First-principles data

ThRhGa in P-62m by DFT-r2SCAN => net moment 0.00 μB/atom